Calculated properties

We ran PBE+D3(BJ)-ATM on CdMg5Te6 in C2 and found that its computed largest energy gap near the Fermi level is 0.399 eV and its computed energy separation between the highest filled and lowest empty states is 0.399 eV.

We ran r2SCAN meta-GGA on Li2Ga in No. 63 and found that its electronic DOS in a window of about ±0.4 eV centered on the Fermi energy is 0.231 states/eV per atom.